* PbSbS2Br (C2/m), (100) slab, 6.8 Å thick layer: WC E_vac − E_VBM 4.8 eV